{"formula": "Si(001)-(2×1)-Cl surface", "case": "reaction GeH2(g) + Cl* → GeH2Cl* (insertion in a surface bond) at a surface Ge atom next to Si, 2.36 nm² cell", "xc": "ωB97M-V//r2SCAN+rVV10", "remark": "not checked against measurements; a barrierless path may exist", "activation barrier (from the adsorbed state) [eV]": 0.18, "transition-state energy (relative to the separated reactants) [eV]": -0.30, "reverse barrier [eV]": 1.77, "overall barrier (largest rise from any state to a later one) [eV]": 0.18}